Computed values

Within HSE, the (100) surface of C13H14Cl2N2Zn in P21/m (ending in Cl (out of C2Cl) over Cl, ZnH2, 2 H, C2H2, N2H2, 2 C (out of C2Cl) and 2 H, from the bulk band edges) is found to have an ionization energy of 8.4 eV.

The (100) facet of BaNiZrS3 in Cmcm, No. 63 (BaNiZrS3 termination above BaNiZrS3) was studied in r²SCAN, where its outward displacement of the outermost Ba atoms relative to the slab centre equals 0.49 angstrom, its outward displacement of the outermost Ni atoms relative to the slab centre equals -0.46 angstrom and its outward displacement of the outermost Zr atoms relative to the slab centre equals -0.17 angstrom.

The $\mathrm{P_{S}}$ defect in GeS$_2$ in P4$_2$/nmc (in the growth that favours it most) was studied in r2SCAN+rVV10 with HSE06 band edges, where its formation energy for E$_F$ in the middle of the band gap equals 0.99 eV.

Within HSE, Cu on Ga's site next to a vacancy of As in zinc-blende GaAs in F-43m (remark: the host may rearrange around Cu_Ga–v_As(-3); v_As can rearrange into a lower defect) is found to have a pairing energy for ($\mathrm{Cu_{Ga}}$-$\mathrm{V_{As}}$)′′′ formed from $\mathrm{Cu_{Ga}}$′′ + $\mathrm{V_{As}}$′ (isolated defects minus complex) of 0.19 eV.

Ag on Zn's site next to Cl on S's site in zinc-blende ZnS in F-43m was studied in HSE, where its pairing energy for ($\mathrm{Ag_{Zn}}$-$\mathrm{Cl_{S}}$)$^{•}$ formed from $\mathrm{Ag_{Zn}}^{×}$ + $\mathrm{Cl_{S}}^{•}$ (isolated defects minus complex) equals 0.35 eV and its pairing energy for ($\mathrm{Ag_{Zn}}$-$\mathrm{Cl_{S}}$)$^{×}$ formed from $\mathrm{Ag_{Zn}}$′ + $\mathrm{Cl_{S}}^{•}$ (isolated defects minus complex) equals 0.75 eV.

Within r2SCAN with HSE06 band edges, the $\mathrm{Hf_{Tb}}$ defect in xenotime TbPO$_4$ is found to have a non-4f unpaired-electron count for net charge +1 of 0.00, a non-4f unpaired-electron count for net charge 0 of 1 and a non-4f unpaired-electron count for net charge -1 of 2.

Within HSE, the $\mathrm{Pm_{Hg}}$ defect in HgCu$_2$GeSe$_2$S$_2$ in C2 (remark: 4f levels left out) is found to have an ε(+/0) − E$_v$ of 0.76 eV and an E$_c$ − ε(+/0) of 0.00 eV.

F on Se's site in Cd3SeS2 in Fdd2 was studied in r2SCAN+rVV10 with HSE06 band edges (remark: further charges may be stable), where its ε(+/-) − E$_v$ equals 1.85 eV and its E$_c$ − ε(+/-) equals 0.04 eV.

The $\mathrm{Hg_{Mg}}$ defect in Hg$_2$MgS$_3$ in Cmc2$_1$ was studied in DD-RSH-CAM (remark: further charges may be stable), where its ε(3+/0) − E$_v$ equals 0.14 eV and its E$_c$ − ε(3+/0) equals 2.06 eV.

Within HSE, the $\mathrm{V_{Cd}}$ defect in CdHgTeSe in R3m (remark: further charges may be stable) is found to have an ε(2+/-) − E$_v$ of 0.08 eV, an E$_c$ − ε(2+/-) of 0.32 eV, an ε(-/2-) − E$_v$ of 0.10 eV and an E$_c$ − ε(-/2-) of 0.30 eV.

TlOsOBr4 in C2/m was studied in r2SCAN+rVV10, where its bulk interlayer spacing equals 6.07 angstrom and its minimum interatomic separation between neighbouring layers equals 3.63 angstrom.

Al on Zr's site next to interstitial H in monoclinic ZrO2 in P21/c was studied in HSE, where its metastable ε(0/-) − E$_v$ equals 5.20 eV, its metastable E$_c$ − ε(0/-) equals 0.01 eV, its metastable ε(-/2-) − E$_v$ equals 3.49 eV and its metastable E$_c$ − ε(-/2-) equals 1.72 eV.

A (100)-oriented surface of RuNiY$_2$ in P4/mmm (terminated by 2 Y, with NiRu beneath and, on the other side, NiRu-terminated, with 2 Y beneath) was studied in r²SCAN, where its mean specific surface energy equals 2.05 J/m2 and its average of the principal surface stresses (mean of both faces, tension positive) equals 0.1 N/m.

Within r²SCAN, a (101)-oriented surface of InZn$_2$Ca in Pmma (terminated by a half layer of Zn, with Ca beneath) is found to have an electron work function of 3.2 eV.

Within r²SCAN, a (001)-oriented surface of Al$_5$Ir$_6$Mn in Cmmm (MnAl$_2$-terminated, with 3 Ir beneath and, on the other side, terminated by 3 Ir, with 3 Al beneath) is found to have a mean specific surface energy of 3.00 J/m2 and an average of the principal surface stresses (mean of both faces, tension positive) of 3.3 N/m.

The (011) surface of CuPdRhS4 in Imma (ending in half a plane of Pd over Cu) was studied in r²SCAN, where its isotropic part of the surface stress tensor (positive for tension) equals -0.3 N/m.

Within HSE, a (001)-oriented surface of HgRbSbSe$_3$ in P2$_1$/c (Sb-terminated, with Se beneath, from the bulk band edges) is found to have an ionization energy of 4.7 eV.

Within r²SCAN, the neutral $\mathrm{V_{Ca}}$ defect in Ag$_7$Ca$_2$ in Cmcm (Ca-rich) is found to have a formation energy E$_f$ of 2.2 eV.

The $\mathrm{N_{O}}$ defect in ZrY$_2$CaO$_6$ in R3 (site 9b at 0.01 0.37 0.78) was studied in HSE, where its ε(3+/2+) − E$_v$ equals 1.48 eV, its E$_c$ − ε(3+/2+) equals 4.75 eV, its ε(0/-) − E$_v$ equals 2.36 eV and its E$_c$ − ε(0/-) equals 3.87 eV.

Within r2SCAN+rVV10 with HSE06 band edges, the $\mathrm{Sn_{Sb}}$ defect in kermesite (Sb$_2$OS$_2$) in P-1 (site 2i at 0.33 0.85 0.59, in the growth that favours it most) (remark: further charges may be stable) is found to have a formation energy for E$_F$ in the middle of the band gap of 0.99 eV.

The (102) surface of C14H14Cl2N4Pb in P2/c (ending in H over H and CH2Cl) was studied in r2SCAN+rVV10, where its energy of filled surface states above the top of the valence band equals 0.15 eV, its energy of the lowest unoccupied surface state below the CBM equals 0.20 eV and its isotropic part of the surface stress tensor (positive for tension) equals 0.1 N/m.

Within r2SCAN+rVV10, the (0001) surface of KPrS2 in R-3m (ending in half a plane of K over S, from the bulk band edges) (remark: 4f levels left out) is found to have a conduction band minimum below the vacuum level of 0.0 eV.

$\mathrm{H_{i}}$-$\mathrm{Na_{Cu}}$ in cuprite Cu$_2$O was studied in HSE, where its pairing energy for ($\mathrm{Na_{Cu}}$-$\mathrm{H_{i}}$)$^{•}$ formed from $\mathrm{Na_{Cu}}^{×}$ + $\mathrm{H_{i}}^{•}$ (isolated defects minus complex) equals 0.48 eV and its pairing energy for ($\mathrm{Na_{Cu}}$-$\mathrm{H_{i}}$)$^{×}$ formed from $\mathrm{Na_{Cu}}^{×}$ + $\mathrm{H_{i}}^{×}$ (isolated defects minus complex) equals 0.15 eV.

Within r²SCAN, a (311)-oriented surface of NaCl-type NdN (terminated by a half layer of Nd, with N beneath) is found to have a γ$_{surf}$ of 1.4 J/m2.

A (103)-oriented surface of Co$_2$O$_5$P in I4$_1$/amd (O-terminated, with O, Co and O beneath) was studied in r²SCAN, where its electron work function equals 7.3 eV.

Within r2SCAN with HSE06 band edges, interstitial Sm in RbSmO2 in R-3m (remark: further charges may be stable) is found to have an emission linewidth at 300 K for hole capture by the +2 charge state of 0.59 eV.

Within HSE, $\mathrm{V_{W}}$-$\mathrm{Mo_{W}}$ in 2H-WSe$_2$ in P6$_3$/mmc is found to have a pairing energy for ($\mathrm{Mo_{W}}$-$\mathrm{V_{W}}$)$^{×}$ formed from $\mathrm{Mo_{W}}^{×}$ + $\mathrm{V_{W}}^{×}$ (isolated defects minus complex) of 0.01 eV, a pairing energy for ($\mathrm{Mo_{W}}$-$\mathrm{V_{W}}$)′ formed from $\mathrm{Mo_{W}}^{×}$ + $\mathrm{V_{W}}$′ (isolated defects minus complex) of 0.03 eV, a pairing energy for ($\mathrm{Mo_{W}}$-$\mathrm{V_{W}}$)′′ formed from $\mathrm{Mo_{W}}^{×}$ + $\mathrm{V_{W}}$′′ (isolated defects minus complex) of 0.05 eV and a pairing energy for ($\mathrm{Mo_{W}}$-$\mathrm{V_{W}}$)′′′ formed from $\mathrm{Mo_{W}}^{×}$ + $\mathrm{V_{W}}$′′′ (isolated defects minus complex) of 0.10 eV.

The $\mathrm{Si_{B}}$ defect in wurtzite BP (in the growth that favours it most) was studied in r2SCAN with HSE06 band edges, where its ΔE$_f$(q = +1) with the Fermi energy at the VBM equals 0.80 eV and its ΔE$_f$(q = 0) with the Fermi energy at the VBM equals 2.45 eV.

A single yttrium impurity atom in In$_4$Ba in I4/mmm was studied in r²SCAN (remark: it replaces Ba), where its E$_{sol}$ at the solubility limit equals 0.96 eV and its ΔV on adding the solute equals -7.1 Å³ per solute atom.

B/Ga site exchange in Ga$_7$BN$_8$ in Cm (charge: 0) was studied in r²SCAN, where its formation energy of a pair of neighbouring anti-site defects equals -1.28 eV.

$\mathrm{As_{i}}$ diffusion in GaP (-1 charge state) was studied in r²SCAN, where its ΔE$_m$ for 3D migration equals 1.06 eV.

Within r²SCAN, a random solid solution of Cu$_2$ZnSiSe$_{3.583}$S$_{0.417}$ in Pmn2$_1$ is found to have an enthalpy of formation of -0.5 eV atom⁻¹.